Compound; Space group; Method; Energy separation ΔE to the next valence band [eV]
C₁₆H₁₆BrNO₂; P1̄; r2SCAN+rVV10; 0.12